We ran r2SCAN meta-GGA on ScIn4N5 in Cm and found that its CBM effective mass is 0.15 m_0. We ran HSE06 hybrid DFT on TaIrZn2 in F-43m, No. 216 and found that its CBM effective mass is 0.69 m_0. When YScIn2N4 in P2_1/m, No. 11 is calculated with HISS, the CBM effective mass is 0.21 m_0. We ran HSE06 hybrid DFT on ScTlGeBr6 in P312, No. 149 and found that its CBM effective mass is 2.65 m_0. When InGa5Se5S in Cm, No. 8 is calculated with mBJ (remark: doubtful), the CBM effective mass is 0.21 m_0. When YLuCl2Br4 in C2, No. 5 is calculated with HLE17 (remark: doubtful), the CBM effective mass is 2.31 m_0. When Zn5SeTe4 in Cm is calculated with r2SCAN meta-GGA, the CBM effective mass is 0.12 m_0. When Al5As2Sb3 in R3m is calculated with SOGGA, the CBM effective mass is 0.11 m_0. We ran mTASK on Cu2ZnGa2Se3S2 in Cm, No. 8 and found that its CBM effective mass is 0.18 m_0. When Sr2Bi2Cu2S4TeSe in Amm2 is calculated with DFT (PBEsol), the CBM effective mass is 0.31 m_0. When Ba2SrPb2Nb4O15 in P3m1, No. 156 is calculated with mBEEF (remark: doubtful), the CBM effective mass is 0.91 m_0. When NiSe6F2 in C2/m, No. 12 is calculated with rev-vdW-DF2, the CBM effective mass is 1.04 m_0. When KAuCl2 in P6_3/mmc, No. 194 is calculated with r2SCAN meta-GGA, the CBM effective mass is 0.70 m_0. We ran HISS+SOC on K2HgSeTe in P21/m and found that its CBM effective mass is 0.23 m_0. When a sheet of GaAlSeS in P3m1 (4 layers) is calculated with r2SCAN+D3(BJ), the CBM effective mass is 0.54 m_0. We ran HISS on a freestanding sheet of CaSn2S5 in Pmmn, No. 59 (1L) and found that its CBM effective mass is 0.31 m_0. When WMoS3Te in Pm, No. 6 is calculated with DFT-LDA, the CBM effective mass is 0.64 m_0. We ran TASK on a sheet of Ga2SeS in Pm (2 layers) (remark: doubtful) and found that its CBM effective mass is 0.55 m_0. When CaGa2P2O7 in R32 is calculated with HSE06 hybrid DFT, the CBM effective mass is 1.01 m_0. We ran vdW-DF on GeS2 in P42/nmc and found that its CBM effective mass is 0.22 m_0. We ran r2SCAN meta-GGA on BeZnGe2As4 in C2, No. 5 (remark: doubtful) and found that its CBM effective mass is 0.22 m_0. We ran r2SCAN meta-GGA on RhSbSe4 in C2/m, No. 12 and found that its CBM effective mass is 1.79 m_0. We ran MS1 on CsLuTe2 in P63/mmc and found that its CBM effective mass is 0.44 m_0. We ran DFT (PBEsol) on K2LiAg3V2O8 in P-4 and found that its CBM effective mass is 0.85 m_0. When MoTe2 in P-6m2 is calculated with revTPSS (remark: doubtful), the CBM effective mass is 0.61 m_0. When K4TlInCl6 in C2/m, No. 12 is calculated with MS0 (remark: doubtful), the CBM effective mass is 0.58 m_0. When a freestanding sheet of HfZrS2Se2 in C2/m, No. 12 (5-layer) is calculated with rVV10, the CBM effective mass is 0.46 m_0. We ran r2SCAN meta-GGA on Cs2Rb2TeSSe4 in Cm, No. 8 and found that its CBM effective mass is 0.52 m_0. When Cs2MoOCl5 in I4mm, No. 107 is calculated with DFT-LDA, the CBM effective mass is 1.91 m_0. When Al2Si2P3Br3 in P31m, No. 157 is calculated with mTASK, the CBM effective mass is 0.77 m_0. We ran DFT (PBEsol) on ZrSi2O6 in C2/c (remark: doubtful) and found that its CBM effective mass is 3.92 m_0. When As3PSe6 in Cm is calculated with r2SCAN+D3(BJ), the CBM effective mass is 0.17 m_0.